formula	case	functional	remark	result
host Ga-O bond close to the interface of an amorphous HfO₂ film on amorphous InGa₃Zn₂O₈	2.2 Å into the amorphous InGa3Zn2O8 from interface 1, total charge 0, reaction: Ga-O + NH3 → Ga-NH2 + H-O	r²SCAN+rVV10	one path at one site in one model; not checked against measurements	E_IS relative to neutral site + NH₃(g) -0.03 eV
pristine In–O bond near the a-SiO₂/a-InGaZnO₄ interface (structural model 2)	0.4 Å into the amorphous SiO2 from interface 1, total charge 0, reaction: In-O + NH3 → In-NH2 + H-O	RPBE	one path at one site in one model; the bonds that change differ from those named; may include a change elsewhere in the stack; not checked against measurements	E_IS relative to neutral site + NH₃(g) 0.43 eV; apparent reaction barrier measured from the isolated neutral site and gaseous NH₃ 3.36 eV; relative energy of the final state (zero: separated neutral site and NH₃ gas molecule) 2.91 eV
an O vacancy near the interface of HfO2/SiO2 on Si(001)	0.3 Å into the Si from interface 1, the upper (001) face of Si against SiO2, total charge 0, reaction: Si-Si + NH3 → Si-NH2 + H-Si	r2SCAN	one path at one site in one model; not checked against measurements	E_IS relative to neutral site + NH₃(g) -1.87 eV; apparent reaction barrier measured from the isolated neutral site and gaseous NH₃ 1.93 eV; relative energy of the final state (zero: separated neutral site and NH₃ gas molecule) 0.59 eV
regular Hf-O bond near the interface of monoclinic HfO2(001) on amorphous SiO2	0.3 Å into the monoclinic HfO2 from interface 1, total charge 0, reaction: Hf-O + NH3 → Hf-NH2 + H-O	r²SCAN+rVV10	one path at one site in one model; not checked against measurements	E_IS relative to neutral site + NH₃(g) -1.30 eV; apparent reaction barrier measured from the isolated neutral site and gaseous NH₃ 0.94 eV; relative energy of the final state (zero: separated neutral site and NH₃ gas molecule) 0.20 eV